Computed values

Formula	Symmetry	Case	Method	Remark	Result
BaIn	Cmcm	-	G0W0 from r2SCAN	-	G0W0 quasiparticle lifetime of electrons 2 eV above the Fermi level 6.71 fs; inelastic mean free path of electrons at 2 eV from one-shot GW 2.2 nm; inelastic mean free path of electrons at 5 eV from one-shot GW 0.6 nm; quasihole lifetime at 2 eV from one-shot GW 3.3 fs; inelastic scattering length of holes at 2 eV in the G0W0 approximation 1.3 nm
Nb4Ru	R-3m	-	G0W0 from r2SCAN	-	G0W0 quasiparticle lifetime of electrons 2 eV above the Fermi level 10.0 fs; inelastic mean free path of electrons at 2 eV from one-shot GW 3.6 nm; inelastic mean free path of electrons at 5 eV from one-shot GW 0.8 nm; quasihole lifetime at 2 eV from one-shot GW 5.6 fs; inelastic scattering length of holes at 2 eV in the G0W0 approximation 1.5 nm
Y3GeN2	P63/mmc	-	G0W0 from r2SCAN	-	G0W0 quasiparticle lifetime of electrons 2 eV above the Fermi level 6.3 fs; inelastic mean free path of electrons at 2 eV from one-shot GW 2.7 nm; inelastic mean free path of electrons at 5 eV from one-shot GW 0.8 nm; quasihole lifetime at 2 eV from one-shot GW 9.7 fs; inelastic scattering length of holes at 2 eV in the G0W0 approximation 2.5 nm
YAuAl2	Cmcm	start: r²SCAN	G0W0 from r2SCAN	-	G0W0 quasiparticle lifetime of electrons 2 eV above the Fermi level 7.1 fs; inelastic mean free path of electrons at 2 eV from one-shot GW 3.1 nm; quasihole lifetime at 2 eV from one-shot GW 8.2 fs; inelastic scattering length of holes at 2 eV in the G0W0 approximation 3.9 nm; inelastic mean free path of electrons at 5 eV from one-shot GW 0.8 nm
TcRu2	Cmcm	-	G0W0 from r2SCAN	-	G0W0 quasiparticle lifetime of electrons 2 eV above the Fermi level 7.5 fs; inelastic mean free path of electrons at 2 eV from one-shot GW 2.5 nm; inelastic mean free path of electrons at 5 eV from one-shot GW 2.01 nm; quasihole lifetime at 2 eV from one-shot GW 7.0 fs; inelastic scattering length of holes at 2 eV in the G0W0 approximation 2.4 nm
Sr2AuIn3	Cm	-	G0W0 from r2SCAN	-	G0W0 quasiparticle lifetime of electrons 2 eV above the Fermi level 6.5 fs; inelastic mean free path of electrons at 2 eV from one-shot GW 2.5 nm; inelastic mean free path of electrons at 5 eV from one-shot GW 0.8 nm; quasihole lifetime at 2 eV from one-shot GW 3.7 fs; inelastic scattering length of holes at 2 eV in the G0W0 approximation 2.3 nm
Sc2ZnN	Cmcm	-	G0W0 from r2SCAN	-	G0W0 quasiparticle lifetime of electrons 2 eV above the Fermi level 3.7 fs; inelastic mean free path of electrons at 2 eV from one-shot GW 1.0 nm; inelastic mean free path of electrons at 5 eV from one-shot GW 0.2 nm; quasihole lifetime at 2 eV from one-shot GW 2.4 fs; inelastic scattering length of holes at 2 eV in the G0W0 approximation 1.16 nm
ScIn2Se4	R-3m	-	G0W0 from r2SCAN	-	G0W0 quasiparticle lifetime of electrons 2 eV above the Fermi level 1.5 fs; inelastic mean free path of electrons at 2 eV from one-shot GW 0.3 nm; inelastic mean free path of electrons at 5 eV from one-shot GW 0.6 nm
Sc2Al3	Fdd2	-	G0W0 from r2SCAN	-	G0W0 quasiparticle lifetime of electrons 2 eV above the Fermi level 4.5 fs; inelastic mean free path of electrons at 2 eV from one-shot GW 1.0 nm; inelastic mean free path of electrons at 5 eV from one-shot GW 0.3 nm; quasihole lifetime at 2 eV from one-shot GW 3.7 fs; inelastic scattering length of holes at 2 eV in the G0W0 approximation 1.6 nm
Sr3In4Al2	Cm	-	G0W0 from r2SCAN	-	G0W0 quasiparticle lifetime of electrons 2 eV above the Fermi level 7.6 fs; inelastic mean free path of electrons at 2 eV from one-shot GW 3.4 nm; inelastic mean free path of electrons at 5 eV from one-shot GW 0.72 nm; quasihole lifetime at 2 eV from one-shot GW 6.6 fs; inelastic scattering length of holes at 2 eV in the G0W0 approximation 2.6 nm
TaAu3	P4/mmm	-	G0W0 from r2SCAN	-	G0W0 quasiparticle lifetime of electrons 2 eV above the Fermi level 6.2 fs; inelastic mean free path of electrons at 2 eV from one-shot GW 3.7 nm; inelastic mean free path of electrons at 5 eV from one-shot GW 1.4 nm; quasihole lifetime at 2 eV from one-shot GW 8.1 fs; inelastic scattering length of holes at 2 eV in the G0W0 approximation 4.5 nm
Li4CdIn3	P-4m2	-	G0W0 from r2SCAN	-	G0W0 quasiparticle lifetime of electrons 2 eV above the Fermi level 20.6 fs; inelastic mean free path of electrons at 2 eV from one-shot GW 14.0 nm; inelastic mean free path of electrons at 5 eV from one-shot GW 2.6 nm; quasihole lifetime at 2 eV from one-shot GW 7.2 fs; inelastic scattering length of holes at 2 eV in the G0W0 approximation 5.3 nm
MoCr2	Fd-3m	-	G0W0 from r2SCAN	-	G0W0 quasiparticle lifetime of electrons 2 eV above the Fermi level 5.1 fs; inelastic mean free path of electrons at 2 eV from one-shot GW 1.3 nm; inelastic mean free path of electrons at 5 eV from one-shot GW 0.8 nm; quasihole lifetime at 2 eV from one-shot GW 6.0 fs; inelastic scattering length of holes at 2 eV in the G0W0 approximation 1.1 nm
Hf2InC MAX phase	-	-	G0W0 from r2SCAN	-	G0W0 quasiparticle lifetime of electrons 2 eV above the Fermi level 10.2 fs; inelastic mean free path of electrons at 2 eV from one-shot GW 6.1 nm; inelastic mean free path of electrons at 5 eV from one-shot GW 1.0 nm; quasihole lifetime at 2 eV from one-shot GW 6.7 fs; inelastic scattering length of holes at 2 eV in the G0W0 approximation 2.5 nm
Rh2Si	Pnma	-	G0W0 from r2SCAN	-	G0W0 quasiparticle lifetime of electrons 2 eV above the Fermi level 5.4 fs; inelastic mean free path of electrons at 2 eV from one-shot GW 3.2 nm; inelastic mean free path of electrons at 5 eV from one-shot GW 1.3 nm; quasihole lifetime at 2 eV from one-shot GW 3.5 fs; inelastic scattering length of holes at 2 eV in the G0W0 approximation 0.7 nm
MgTc	P4/nmm	-	G0W0 from r2SCAN	-	G0W0 quasiparticle lifetime of electrons 2 eV above the Fermi level 7.1 fs; inelastic mean free path of electrons at 2 eV from one-shot GW 2.1 nm; inelastic mean free path of electrons at 5 eV from one-shot GW 1.6 nm; quasihole lifetime at 2 eV from one-shot GW 6.3 fs; inelastic scattering length of holes at 2 eV in the G0W0 approximation 2.3 nm
Ag2Au3	P4/m	-	G0W0 from r2SCAN	-	G0W0 quasiparticle lifetime of electrons 2 eV above the Fermi level 16.4 fs; inelastic mean free path of electrons at 2 eV from one-shot GW 23.2 nm; inelastic mean free path of electrons at 5 eV from one-shot GW 4.46 nm; quasihole lifetime at 2 eV from one-shot GW 30.1 fs; inelastic scattering length of holes at 2 eV in the G0W0 approximation 16.1 nm
Ta3Nb	Fm-3m	-	G0W0 from r2SCAN	-	G0W0 quasiparticle lifetime of electrons 2 eV above the Fermi level 7.0 fs; inelastic mean free path of electrons at 2 eV from one-shot GW 5.0 nm; inelastic mean free path of electrons at 5 eV from one-shot GW 0.8 nm; quasihole lifetime at 2 eV from one-shot GW 2.7 fs; inelastic scattering length of holes at 2 eV in the G0W0 approximation 1.2 nm
Ni4SnAs3	Imm2	-	G0W0 from r2SCAN	-	G0W0 quasiparticle lifetime of electrons 2 eV above the Fermi level 6.7 fs; inelastic mean free path of electrons at 2 eV from one-shot GW 4.5 nm; inelastic mean free path of electrons at 5 eV from one-shot GW 2.11 nm; quasihole lifetime at 2 eV from one-shot GW 5.6 fs; inelastic scattering length of holes at 2 eV in the G0W0 approximation 0.5 nm
NbReSi	P-62m	-	G0W0 from r2SCAN	-	G0W0 quasiparticle lifetime of electrons 2 eV above the Fermi level 5.6 fs; inelastic mean free path of electrons at 2 eV from one-shot GW 1.4 nm; inelastic mean free path of electrons at 5 eV from one-shot GW 0.7 nm; quasihole lifetime at 2 eV from one-shot GW 12.5 fs; inelastic scattering length of holes at 2 eV in the G0W0 approximation 2.8 nm
Hf4In5Al	P4/m	-	G0W0 from r2SCAN	-	G0W0 quasiparticle lifetime of electrons 2 eV above the Fermi level 8.0 fs; inelastic mean free path of electrons at 2 eV from one-shot GW 2.9 nm; inelastic mean free path of electrons at 5 eV from one-shot GW 0.7 nm; quasihole lifetime at 2 eV from one-shot GW 6.3 fs; inelastic scattering length of holes at 2 eV in the G0W0 approximation 2.6 nm
rhombohedral AgSbTe2	-	-	G0W0 from r2SCAN	-	G0W0 quasiparticle lifetime of electrons 2 eV above the Fermi level 9.3 fs; inelastic mean free path of electrons at 2 eV from one-shot GW 7.5 nm; inelastic mean free path of electrons at 5 eV from one-shot GW 2.1 nm; quasihole lifetime at 2 eV from one-shot GW 11.7 fs; inelastic scattering length of holes at 2 eV in the G0W0 approximation 9.5 nm
LaBiTe	P4/nmm	start: r²SCAN	G0W0 from r2SCAN	a lower bound	G0W0 quasiparticle lifetime of electrons 2 eV above the Fermi level 32.9 fs; inelastic mean free path of electrons at 2 eV from one-shot GW 3.6 nm
HfTa3C2	P-3m1	-	G0W0 from r2SCAN	-	G0W0 quasiparticle lifetime of electrons 2 eV above the Fermi level 10.1 fs; inelastic mean free path of electrons at 2 eV from one-shot GW 5.2 nm; inelastic mean free path of electrons at 5 eV from one-shot GW 0.68 nm; quasihole lifetime at 2 eV from one-shot GW 3.9 fs; inelastic scattering length of holes at 2 eV in the G0W0 approximation 1.1 nm